First-principles data

- orthorhombic barium digermanide: r²SCAN theoretical band gap 0.8 eV; vs experimental value: band gap = 1.0 eV (orthorhombic)
- Sr7Nb6O21 [R-3], interstitial H: r²SCAN volume that one added H atom takes up 0.2 Å³, change of the cell's net moment with one H atom added 0.00 μB
- BiGaO3 [Pcca]: r²SCAN bulk modulus 94 GPa
- cubic trilithium antimonide: HSE06 with spin-orbit coupling theoretical band gap 1.0 eV; vs experimental value: band gap = 1.25 eV (β)